DFT-HSE06 predicts that Al11O15N (P1) has a calculated Eg of 5.99 eV.
DFT-HSE06 predicts that TmHO (F-43m, No. 216) (remark: 4f levels left out) has a calculated Eg of 5.10 eV.
DFT-HSE06 predicts that LiAgBi2O4 (Iba2) has a calculated Eg of 2.23 eV.
DFT-r2SCAN gives RbSn2P2 (R-3m, No. 166) a calculated Eg of 0.00 eV.
DFT-r2SCAN gives Al15BN16 (P3m1, No. 156) a calculated Eg of 4.46 eV.
DFT-HSE06 predicts that Ti4TeO11 (P-1, No. 2) has a calculated Eg of 3.89 eV.
DFT-HSE06 predicts that LiSi6C6 (P3m1, No. 156) has a calculated Eg of 1.67 eV.
DFT-HSE06 gives Be11Si7O22N2 (P1, No. 1) a calculated Eg of 6.73 eV.
DFT-HSE06 gives In2TeO6 (P312, No. 149) a calculated Eg of 2.70 eV.
DFT-HSE06 gives GeSiTe3 (C2, No. 5) a calculated Eg of 1.67 eV.
DFT-PBEsol predicts that CrTc2C2 (P63/mmc, No. 194) has a calculated Eg of 0.00 eV.
DFT-r2SCAN predicts that Sc3TeSe (P63mc) has a calculated Eg of 0.00 eV.
DFT-HSE06 predicts that BiRuIrTeSeS (P21) has a calculated Eg of 0.80 eV.
DFT-HSE06 gives Pd2S3 (Pmmn, No. 59) a calculated Eg of 1.07 eV.
r²SCAN+rVV10 gives MgGa2As2Se4 (R-3m, No. 166) a calculated Eg of 0.22 eV.
DFT-r2SCAN predicts that Y5Ir2Si (I4/mcm, No. 140) has a calculated Eg of 0.00 eV.